Computed values

Task: estimate the r²SCAN result for CrN [Cmcm].
Answer: density of states effective mass for electrons 6.1 m_0, CB effective density of states at room temperature 3.8e+20 cm^-3, ΔE to next CB (same spin) 0.00 eV, mh 2.7 m_0, density of states effective mass of holes 5.7 m_0 and valence-band effective DOS at room temperature 3.4e+20 cm^-3

Task: estimate the r2SCAN+rVV10 result for C₆H₁₀Cl₂N₂ [C2/c].
Answer: density of states effective mass for electrons 6.9 m_0, CB effective density of states at room temperature 4.6e+20 cm^-3, energy separation between the two lowest conduction bands 0.04 eV, mh 3.1 m_0, density of states effective mass of holes 4.6 m_0 and valence-band effective DOS at room temperature 2.5e+20 cm^-3

Q: What does r2SCAN+rVV10 give for C8H4N16O2 [P21/c]?
A: The density of states effective mass for electrons is 13 m_0, the CB effective density of states at room temperature is 1.2e+21 cm^-3, the energy separation between the two lowest conduction bands is 0.00 eV, the mh is 8.3 m_0, the density of states effective mass of holes is 8.6 m_0 and the valence-band effective DOS at room temperature is 6.4e+20 cm^-3.

Task: estimate the r2SCAN+rVV10 result for C9H6N12S4Zn4 [R3m].
Answer: density of states effective mass for electrons 3.9 m_0, CB effective density of states at room temperature 2e+20 cm^-3, energy separation between the two lowest conduction bands 0.00 eV, mh 4.9 m_0, density of states effective mass of holes 4.1 m_0 and valence-band effective DOS at room temperature 2.1e+20 cm^-3

Task: estimate the r2SCAN+U result for FeHP₂O₇ [P2₁/c].
Answer: density of states effective mass for electrons 40 m_0, CB effective density of states at room temperature 6.3e+21 cm^-3, ΔE to next CB (same spin) 0.00 eV, mh 5.6 m_0, density of states effective mass of holes 5.7 m_0 and valence-band effective DOS at room temperature 3.4e+20 cm^-3

Q: What does r2SCAN+U+rVV10 give for KCoFe₂Cl₈ [P1]?
A: The density of states effective mass for electrons is 11 m_0, the CB effective density of states at room temperature is 9e+20 cm^-3, the ΔE to next CB (same spin) is 0.03 eV, the spin splitting between the conduction band edges is 1.24 eV, the mh is 14 m_0 and the density of states effective mass of holes is 8.0 m_0.

Q: What does r²SCAN give for BaLa2O4 [C2/c]?
A: The density of states effective mass for electrons is 0.58 m_0, the CB effective density of states at room temperature is 1.1e+19 cm^-3, the energy separation between the two lowest conduction bands is 0.11 eV, the mh is 3.3 m_0, the density of states effective mass of holes is 6.6 m_0 and the valence-band effective DOS at room temperature is 4.2e+20 cm^-3.

Q: What does r²SCAN give for NaSr₂ReO₆ [P2₁/c]?
A: The density of states effective mass for electrons is 1.9 m_0, the CB effective density of states at room temperature is 6.4e+19 cm^-3, the energy separation between the two lowest conduction bands is 0.00 eV, the mh is 15 m_0, the density of states effective mass of holes is 18 m_0 and the valence-band effective DOS at room temperature is 1.9e+21 cm^-3.

Q: What does r²SCAN give for CeTa4O12 [I4/mmm]?
A: The density of states effective mass for electrons is 7.2 m_0, the CB effective density of states at room temperature is 4.9e+20 cm^-3, the energy separation between the two lowest conduction bands is 0.00 eV, the mh is 3.9 m_0, the density of states effective mass of holes is 4.8 m_0 and the valence-band effective DOS at room temperature is 2.7e+20 cm^-3.

Task: estimate the r²SCAN result for Li₂HgS₂ [C2/m].
Answer: density of states effective mass for electrons 0.65 m_0, CB effective density of states at room temperature 1.3e+19 cm^-3, energy separation between the two lowest conduction bands 0.27 eV, mh 1.3 m_0, density of states effective mass of holes 2.4 m_0 and valence-band effective DOS at room temperature 9.2e+19 cm^-3

Q: What does r2SCAN+rVV10 give for C₅H₆OS₂ [P2₁/c]?
A: The density of states effective mass for electrons is 4.8 m_0, the CB effective density of states at room temperature is 2.6e+20 cm^-3, the energy separation between the two lowest conduction bands is 0.00 eV, the mh is 12 m_0, the density of states effective mass of holes is 11 m_0 and the valence-band effective DOS at room temperature is 9.4e+20 cm^-3.

Q: What does r2SCAN+rVV10 give for CsHgGa₂I₈ [P-3]?
A: The density of states effective mass for electrons is 0.46 m_0, the CB effective density of states at room temperature is 7.9e+18 cm^-3, the ΔE to next CB (same spin) is 1.52 eV, the mh is 3.1 m_0, the density of states effective mass of holes is 6.8 m_0 and the valence-band effective DOS at room temperature is 4.4e+20 cm^-3.

Task: estimate the r²SCAN result for KLi2SiF8 [P-1].
Answer: density of states effective mass for electrons 6.0 m_0, CB effective density of states at room temperature 3.7e+20 cm^-3, mh 8.7 m_0, density of states effective mass of holes 11 m_0, valence-band effective DOS at room temperature 9.2e+20 cm^-3 and splitting between the top valence band and the next same-spin band 0.06 eV

Q: What does r2SCAN+U give for Fe2NbV3(PO4)6 [P1]?
A: The density of states effective mass for electrons is 19 m_0, the CB effective density of states at room temperature is 2.1e+21 cm^-3, the ΔE to next CB (same spin) is 0.02 eV, the spin splitting between the conduction band edges is 0.01 eV, the mh is 35 m_0 and the density of states effective mass of holes is 11 m_0.

Q: What does r2SCAN+rVV10 give for Tl2MnPa2S6 [C2/m]?
A: The density of states effective mass for electrons is 3.6 m_0, the CB effective density of states at room temperature is 1.7e+20 cm^-3, the ΔE to next CB (same spin) is 0.00 eV, the spin splitting between the conduction band edges is 0.24 eV, the mh is 7.8 m_0 and the density of states effective mass of holes is 4.9 m_0.

Task: estimate the r²SCAN result for Na₂Tm₂B₂TeO₁₀ [P2₁/c].
Answer: density of states effective mass for electrons 0.69 m_0, CB effective density of states at room temperature 1.4e+19 cm^-3, energy separation between the two lowest conduction bands 0.64 eV, mh 13 m_0, density of states effective mass of holes 18 m_0 and valence-band effective DOS at room temperature 1.9e+21 cm^-3